hybrid DFT (HSE06) gives TaRh2Al5 in I4/mmm (at 6 GPa) a B_0 of 188 GPa. OFR2 predicts that Ni₅Ag₃ in Pmm2, No. 25 (remark: doubtful: it includes the strain energy of another functional's geometry) has a ΔH_f of 0.3 eV per atom.